DFT results

formula	system	theory	remark	initial-state Ga 1s core-level shift (CLS) from the mean Ga binding energy in the defect-free film [eV]	initial-state Ga 1s core-level binding energy shift relative to the same atom in the defect-free structure [eV]
non-crystalline InGaZnO4 formed by cooling at 3 kelvin per picosecond	Ga atom (bonded to 5 O; 2.53 Å from the defect) at interstitial H (charge +1; as a hydroxyl; nearest metals Ga at 2.5 Å, Ga at 2.5 Å, In at 2.7 Å, In at 2.7 Å and In at 3.0 Å)	r²SCAN	not checked against measurements; a learned potential made the glass; without the cell's charged background, about 0.2 eV higher per unit of positive charge; with the core hole its sign may differ	0.27	0.09